monoclinic ZrO2 (P21/c), substitutional Os impurity at the Zr site (Os_Zr), charge -1, spin 1/2, about C1 symmetry, nucleus: Zr with 7 O at 2.06 to 2.26 Å, 3.19 Å from the atom with the most spin | PBEsol on HSE06 geometries (remark: hardly checked against measurements for such a metal; the isotropic part is numerically unsure by about 3 MHz; the isotropic part lacks core polarization) | ⁹¹Zr isotropic hyperfine coupling constant -16.6 MHz